Computed values

With r²SCAN+rVV10, we obtain for cubic TaFe (Pm-3m, cubic) (remark: doubtful: it includes the strain energy of another functional's geometry) an energy of mixing from Ta and Fe in the Im-3m structure of -61.26 meV/atom.